First-principles data

GaAl2As3 (I-4m2), -2% uniaxial strain along [001]
functional: r2SCAN meta-GGA
average strain perpendicular to the loading direction: 0.648 %

intermetallic W₈Hg (I4/mmm), +3.6% uniaxial strain along [001]
functional: r2SCAN meta-GGA
average strain perpendicular to the loading direction: -1.177 %

tantalum monophosphide (I4₁md), -2.4% uniaxial strain along [001]
functional: r2SCAN meta-GGA
average strain perpendicular to the loading direction: 0.630 %

intermetallic NbPtAl₂ (P4/mmm), +1.5% uniaxial strain along [001]
functional: r2SCAN meta-GGA
average strain perpendicular to the loading direction: -0.659 %

lithium silver chloride (Li₄AgCl₅) (R3m), -1% uniaxial strain along [1-100]
functional: r2SCAN meta-GGA
average strain perpendicular to the loading direction: 0.359 %

InGaTe (P3m1), +2% uniaxial strain along [0001]
functional: r2SCAN meta-GGA
average strain perpendicular to the loading direction: -0.872 %

InGeTe₂ (R-3m), +0.5% uniaxial strain along [1-100]
functional: r2SCAN meta-GGA
average strain perpendicular to the loading direction: -0.164 %

nine-layer rhombohedral barium ruthenium trioxide, -3.6% uniaxial strain along [11-20]
functional: r2SCAN meta-GGA
average strain perpendicular to the loading direction: 1.058 %

HfSnS2Se2 (Cm), -4.5% uniaxial strain along [001]
functional: r2SCAN+D3(BJ)
average strain perpendicular to the loading direction: 1.146 %

beta-Sn (I41/amd), +1% uniaxial strain along [001]
functional: r2SCAN meta-GGA
average strain perpendicular to the loading direction: -0.251 %

stannite-type copper zinc tin selenide, -1.6% uniaxial strain along [110]
functional: DFT (PBEsol)
average strain perpendicular to the loading direction: 0.518 %

GeSi₅ (I-4m2), -1.6% uniaxial strain along [001]
functional: r2SCAN meta-GGA
average strain perpendicular to the loading direction: 0.436 %